Simulation summary

Crystal & Space group & Functional & Root-mean-square displacement of Nb along one axis at 0 K [Å] & Root-mean-square displacement of S along one axis at 0 K [Å] \\
\hline
Nb$_{2}$S$_{9}$ & No. 2 & r2SCAN+rVV10 & 0.037 & 0.056 \\